Calculated properties

formula, space group, method, result
Pa2H4Te3, "C2/m, No. 12", hybrid DFT (HSE06), calculated lowest direct bandgap 1.22 eV; calculated band-gap energy (incl. SOC) 0.83 eV; calculated lowest direct energy gap with spin–orbit effects 0.97 eV
LiCeOS, "P4/nmm, No. 129", DFT (r2SCAN), calculated lowest direct bandgap 0.60 eV
Bi2MgO5, "P2_1/c, No. 14", hybrid DFT (HSE06), calculated lowest direct bandgap 2.25 eV; calculated band-gap energy (incl. SOC) 2.04 eV; calculated lowest direct energy gap with spin–orbit effects 2.24 eV
HfTiSnO6, "P4_2nm, No. 102", hybrid DFT (HSE06), calculated lowest direct bandgap 3.70 eV; calculated band-gap energy (incl. SOC) 3.71 eV; calculated lowest direct energy gap with spin–orbit effects 3.71 eV